Crystal; System; Functional; Remark; ε(+1/0) − E_VBM, a-InGaZnO₄ [eV]
model 2 of the a-SiO₂/a-InGaZnO₄ interface with a nearby oxygen vacancy; 0.5 Å from interface 2 on the amorphous SiO₂ side; TASK; "one site in one model; a metastable level in HSE06; includes a wider rearrangement of the stack; the same calculation in HSE06 missed its lab check"; 0.63